First-principles data

## orthorhombic CuPd₃Ti in #63
DFT (r2SCAN) results
free-carrier plasma frequency: 3.77 eV
square root of the mean-square Fermi velocity: 4.37 ×10⁵ m/s
bulk resistivity × electron mean free path: 16.0 ×10⁻¹⁶ Ω m²
minimum plasma frequency: 2.92 eV
largest principal plasma frequency: 4.20 eV
best-axis ρλ: 13.5 ×10⁻¹⁶ Ω m²

## orthorhombic AgGe₂P₄Si in #42
DFT (r2SCAN) results
free-carrier plasma frequency: 3.48 eV
square root of the mean-square Fermi velocity: 7.53 ×10⁵ m/s
bulk resistivity × electron mean free path: 32.9 ×10⁻¹⁶ Ω m²
minimum plasma frequency: 1.43 eV
largest principal plasma frequency: 5.64 eV
best-axis ρλ: 13.4 ×10⁻¹⁶ Ω m²

## tetragonal Nb₂Rh₉Ti in #123
DFT (r2SCAN) results
free-carrier plasma frequency: 5.42 eV
square root of the mean-square Fermi velocity: 5.50 ×10⁵ m/s
bulk resistivity × electron mean free path: 9.67 ×10⁻¹⁶ Ω m²
minimum plasma frequency: 5.05 eV
largest principal plasma frequency: 5.60 eV
best-axis ρλ: 8.95 ×10⁻¹⁶ Ω m²

## rhombohedral BaIr₂Ni in #166
DFT (r2SCAN) results
free-carrier plasma frequency: 2.87 eV
square root of the mean-square Fermi velocity: 3.50 ×10⁵ m/s
bulk resistivity × electron mean free path: 23.4 ×10⁻¹⁶ Ω m²
minimum plasma frequency: 0.43 eV
largest principal plasma frequency: 3.50 eV
best-axis ρλ: 15.7 ×10⁻¹⁶ Ω m²

## La9InSn2 in P4/mmm
DFT (r2SCAN) results
free-carrier plasma frequency: 3.26 eV
square root of the mean-square Fermi velocity: 3.41 ×10⁵ m/s
bulk resistivity × electron mean free path: 17.0 ×10⁻¹⁶ Ω m²
minimum plasma frequency: 3.11 eV
largest principal plasma frequency: 3.34 eV
best-axis ρλ: 16.2 ×10⁻¹⁶ Ω m²

## orthorhombic HfScSi₄ in #38
DFT (r2SCAN) results
free-carrier plasma frequency: 4.32 eV
square root of the mean-square Fermi velocity: 6.87 ×10⁵ m/s
bulk resistivity × electron mean free path: 19.2 ×10⁻¹⁶ Ω m²
minimum plasma frequency: 2.91 eV
largest principal plasma frequency: 5.16 eV
best-axis ρλ: 14.1 ×10⁻¹⁶ Ω m²

## MgAg6In2 in P42/mnm
DFT (r2SCAN) results
free-carrier plasma frequency: 7.05 eV
square root of the mean-square Fermi velocity: 11.4 ×10⁵ m/s
bulk resistivity × electron mean free path: 11.7 ×10⁻¹⁶ Ω m²
minimum plasma frequency: 6.95 eV
largest principal plasma frequency: 7.10 eV
best-axis ρλ: 11.6 ×10⁻¹⁶ Ω m²

## monoclinic AlCa₂Sn in #11
DFT (r2SCAN) results
free-carrier plasma frequency: 2.57 eV
square root of the mean-square Fermi velocity: 4.42 ×10⁵ m/s
bulk resistivity × electron mean free path: 35.1 ×10⁻¹⁶ Ω m²
minimum plasma frequency: 1.57 eV
largest principal plasma frequency: 3.36 eV
best-axis ρλ: 22.9 ×10⁻¹⁶ Ω m²

## hexagonal Al₃Ge₂Hf₃Ni in #189
DFT (r2SCAN) results
free-carrier plasma frequency: 2.89 eV
square root of the mean-square Fermi velocity: 3.75 ×10⁵ m/s
bulk resistivity × electron mean free path: 24.1 ×10⁻¹⁶ Ω m²
minimum plasma frequency: 1.84 eV
largest principal plasma frequency: 3.30 eV
best-axis ρλ: 19.0 ×10⁻¹⁶ Ω m²

## rhombohedral Ce₂H₄P in #166
DFT (r2SCAN) results
free-carrier plasma frequency: 0.37 eV
square root of the mean-square Fermi velocity: 0.38 ×10⁵ m/s
bulk resistivity × electron mean free path: 150 ×10⁻¹⁶ Ω m²
minimum plasma frequency: 0.16 eV
largest principal plasma frequency: 0.44 eV
best-axis ρλ: 107 ×10⁻¹⁶ Ω m²

## monoclinic EuGe₂O₅ in #15
DFT (r2SCAN) results
free-carrier plasma frequency: 1.43 eV
square root of the mean-square Fermi velocity: 1.32 ×10⁵ m/s
bulk resistivity × electron mean free path: 93.5 ×10⁻¹⁶ Ω m²
minimum plasma frequency: 1.34 eV
largest principal plasma frequency: 1.50 eV
best-axis ρλ: 87.4 ×10⁻¹⁶ Ω m²

## orthorhombic CIrTi₃ in #74
DFT (r2SCAN) results
free-carrier plasma frequency: 3.39 eV
square root of the mean-square Fermi velocity: 3.15 ×10⁵ m/s
bulk resistivity × electron mean free path: 13.9 ×10⁻¹⁶ Ω m²
minimum plasma frequency: 3.22 eV
largest principal plasma frequency: 3.62 eV
best-axis ρλ: 12.7 ×10⁻¹⁶ Ω m²

## Sc2PdSi3 in P6/mmm
DFT (r2SCAN) results
free-carrier plasma frequency: 3.33 eV
square root of the mean-square Fermi velocity: 4.02 ×10⁵ m/s
bulk resistivity × electron mean free path: 19.1 ×10⁻¹⁶ Ω m²
minimum plasma frequency: 3.28 eV
largest principal plasma frequency: 3.45 eV
best-axis ρλ: 16.8 ×10⁻¹⁶ Ω m²

## tetragonal AsO₆Pt₂ in #136
DFT (r2SCAN) results
free-carrier plasma frequency: 2.67 eV
square root of the mean-square Fermi velocity: 4.21 ×10⁵ m/s
bulk resistivity × electron mean free path: 33.0 ×10⁻¹⁶ Ω m²
minimum plasma frequency: 1.35 eV
largest principal plasma frequency: 3.13 eV
best-axis ρλ: 25.0 ×10⁻¹⁶ Ω m²

## orthorhombic Cu₈NO₁₁ in #42
DFT (r2SCAN) results
free-carrier plasma frequency: 0.75 eV
square root of the mean-square Fermi velocity: 1.34 ×10⁵ m/s
bulk resistivity × electron mean free path: 124 ×10⁻¹⁶ Ω m²
minimum plasma frequency: 0.66 eV
largest principal plasma frequency: 0.84 eV
best-axis ρλ: 106 ×10⁻¹⁶ Ω m²

## orthorhombic RhRu₃ in #25
DFT (r2SCAN) results
free-carrier plasma frequency: 7.51 eV
square root of the mean-square Fermi velocity: 5.83 ×10⁵ m/s
bulk resistivity × electron mean free path: 5.37 ×10⁻¹⁶ Ω m²
minimum plasma frequency: 7.28 eV
largest principal plasma frequency: 7.85 eV
best-axis ρλ: 5.00 ×10⁻¹⁶ Ω m²